Computed values

1. PuPt2Si2 in P4/nmm, +0.5% biaxial strain in the (001) plane: PBEsol (remark: not the ground state) DOS within ~0.2 eV of EF 2.214 states/eV per atom, degree of spin polarisation around EF 77.91 %, maximum local spin moment 4.941 μB, energy relative to the unstrained structure 0.424 meV/atom, avg. in-plane stress (+ = tension) 0.816 GPa
2. CrRh4NiAl2 in P4/mmm: TASK DOS within ~0.2 eV of EF 0.952 states/eV per atom, degree of spin polarisation around EF -1.38 %, maximum local spin moment 3.268 μB
3. Sn4Ge5Si5 in R3m, +2% biaxial strain in the (0001) plane: PET-OMat-S (machine-learned potential) energy relative to the unstrained structure 7.839 meV/atom, avg. in-plane stress (+ = tension) 2.345 GPa
4. In2MnZnF6 in Fm-3m: PBEsol+U hole effective mass mh* harmonically averaged over directions 1.564 m_e, GH 23.14 GPa, VRH Young's modulus 63.16 GPa, single-crystal elastic constant C11 122.1 GPa, single-crystal elastic constant C12 55.78 GPa, single-crystal elastic constant C44 18.11 GPa